compound & case & functional & shortest bond from adsorbate Ru to surface Ru [Å] & smallest bond length between C of the adsorbate and Ru of the surface [Å] & smallest bond length between H of the adsorbate and Ru of the surface [Å] & longest Ru-C bond length in the adsorbate [Å] & max. C-C bond length (adsorbate) [Å] & intra-adsorbate C–H bond length [Å] \\
\hline
Ru(cyclo[CCHCHCHCHCH])(tmm) adsorbed on Ru(0001) & tmm: trimethylenemethane & rev-vdW-DF2 & 2.39 & 2.11 & 2.00 & 2.09 & 1.47 & 1.15 \\